At the r²SCAN level, orthorhombic NaCaAsO4(010) (space group Pnma) (terminated by half a plane of Na over O, from the bulk band edges) shows an ionization energy of 6.42 eV.
According to r2SCAN+rVV10 with HSE06 band edges, O_I in orthorhombic Na2PbI4 (space group Cmmm) (at (0.24, 0, 0), Wyckoff 4g, synthesis conditions most conducive to this defect) (remark: further charges may be stable) has a formation energy with Fermi level in mid gap of 1.22 eV.